Computed values

formula; symmetry; theory; heat of formation [eV atom⁻¹]
ZrRuNiGa; F-43m; MACE-MPA-0 (machine-learned potential); -0.49